Simulation summary

| compound | space group | system | lab value | theory | calculated smallest direct gap [eV] |
|---|---|---|---|---|---|
| PPdSc | F4̄3m, no. 216 | using the ScPdAs cell parameters | - | r2SCAN meta-GGA | 1.015 |
| AlCsSSe | Ama2, no. 40 | - | - | r2SCAN50 | 6.446 |
| CaFS | C2/m, no. 12 | - | - | HSE06 hybrid DFT | 3.145 |
| Ba₂MgO₆Se | Fm3̄m, no. 225 | - | - | mBEEF | 1.333 |
| Rb2Na2MgZn3As4 | Fmm2 | - | - | DSH | 1.187 |
| KLiNaTe₄V | I4̄, no. 82 | - | - | r2SCAN meta-GGA | 0.646 |
| GeSnS2Se2 | Pm | on the lattice of HfSnS2Se2 | - | HSE06 hybrid DFT | 1.320 |
| Cd2Zn3Te5 | I-4m2 | - | Cd0.4Zn0.6Te (alloy, zincblende, F-43m): optical gap = 1.7 eV (film, direct, thermally evaporated, annealed at 400 C in Ar, UV-VIS-NIR spectroscopy) | r2SCAN meta-GGA | 1.419 |
| MoO₄Sn | P2₁3, no. 198 | - | - | r2SCAN+SOC | 3.194 |
| thortveitite (scandium disilicate) | - | (001)-plane biaxial strain: +1.2% | - | DD-r2SCANH | 8.226 |
| RbAgH2Cl4 | I222 | - | - | HSE06 hybrid DFT | 5.050 |
| Ga₂PoSe₄ | I4/m, no. 87 | - | - | HSE06 hybrid DFT | 2.619 |